DFT results

BiNbO4 (Cmmm), at 4 GPa / PBEsol / lattice constant a 7.123 Å / lattice constant b 7.182 Å / lattice constant c 3.198 Å / density 7.428 g/cm³ / mean distance to the nearest neighbour 2.021 Å / shortest distance from O to its first shell of neighbours 1.921 Å [expt.: BiNbO4 (phase not stated) at ambient pressure: density 7.297 g/cm³ (from XRD lattice parameters)]
HfZrC2 (R-3m) / PBE / lattice constant a 3.309 Å / lattice constant c 16.20 Å / density 9.525 g/cm³ / mean distance to the nearest neighbour 2.334 Å / shortest distance from Zr to its first shell of neighbours 2.351 Å / longest distance from Zr to its first shell of neighbours 2.351 Å